Computed values

formula  symmetry  system  functional  strain energy [meV atom⁻¹]  half-trace of the in-plane stress tensor (compression negative) [GPa]
dibarium trisilicate (Ba2Si3O8)  P21, no. 4  ε_biax = -1.5% in the (001) plane  r2SCAN  2.428  -1.708